Computed values

| Crystal | Case | Method | Remark | Result |
|---|---|---|---|---|
| interstitial O near the Si(111)/SiO2 interface | 0.7 Å into the Si from interface 2, bonded to 2 Si at charge 0, bonded to 2 Si at charge -2 | HSE | one site in one model; shallow levels aren't counted; the defect moves or rebonds away from this site | thermodynamically stable charge state across the entire band gap of Si 0.00 e |
| hydroxylated (101) face of α-cristobalite SiO2 with 4.9 OH nm⁻² present as single silanols | band of the wag of SiH2 bonded to N and O (mixed with the C-C stretch of CH3 bonded to C; one mode per cell) at the reacting site after the step O-SiMe3* + SiH2(NEt2)2 → O-SiH2(NEt2)* + SiMe3(NEt2) (earlier: SiMe3(NMe2) binds at O-H and loses NMe2 as HNMe2), 1.6 nm² cell | r²SCAN+rVV10 | not checked against measurements; the product may have lower forms | IR band intensity per simulation cell (electric field along the surface normal) 16 km/mol |